DFT results

the reactant complex of the gas-phase oxygen transfer Ir(MeCp) + N2O → IrO(MeCp) + N2, triplet
functional: r²SCAN-D4//ωB97X-D3(BJ)
remark: not checked against measurements; strong spin-orbit coupling is left out
298 K enthalpy referenced to the isolated reactants: -161.0 kJ/mol

F-transfer step from adsorbed MoOF2 to the Mo(110) surface, MoOF2* → MoOF* + F*
functional: r²SCAN+rVV10//rev-vdW-DF2
remark: this method puts whole depositions too far uphill
reaction energy with each species adsorbed separately: -0.36 eV

the gas-phase dissociation CFBr⁺ → CBr + F⁺
functional: ωB97M-V//ωB97X-D3(BJ)
remark: not checked against measurements
dissociation energy D_0: 12.66 eV

gas-phase dissociation HfCp2Cl → HfCp2 + Cl
functional: PBE0-D3(BJ)//ωB97X-D3(BJ)
remark: not checked against measurements; a ground state's spin is unsure
BDE at 0 K: 5.37 eV

reaction CpH* → (Cp)* + H* on Sc/Si-terminated ScSi(010) (axes c < a < b)
functional: RPBE//rev-vdW-DF2
E_TS − E_IS, with the adsorbed reactant as initial state: 0.13 eV
transition-state energy relative to the gas-phase reactant: -0.18 eV

Ti on free-standing graphene with an O_4 divacancy (O substituting rim carbons)
functional: RPBE on r²SCAN+rVV10 geometries
remark: not checked against measurements; leaving the opening costs more; a lower state that displaces an atom of the sheet isn't counted
barrier to cross the sheet from its most stable binding site: 2.99 eV

an interstitial O2 molecule in amorphous Ga-Zn oxide (Ga:Zn = 2:1), charge -2, as a peroxide ion, with O bonded to Zn at 1.97 Å, Zn at 2.01 Å, and O bonded to Ga at 1.87 Å, Zn at 2.06 Å
functional: r2SCAN meta-GGA
remark: a learned potential made the glass
bond length d(O-O): 1.471 Å
highest harmonic wavenumber of the defect with the host atoms frozen: 899 cm-1
average Bader effective charge of the O in question: -0.71 e

O-vacancy defect near the interface of an amorphous SiO2 film on amorphous InGaZnO4 (model #2), mixed Ga/In/Zn coordination (1/1/1), 3.4 Å inside a-InGaZnO4 from interface 2
functional: r2SCAN meta-GGA
remark: one site in one model; shallow levels aren't counted; includes a wider rearrangement of the stack; a lower structure may be missing
thermodynamically stable charge state with E_F at the valence band maximum of amorphous InGaZnO4: 2 e
most stable charge state when E_F lies at the CBM of a-InGaZnO4: 0.00 e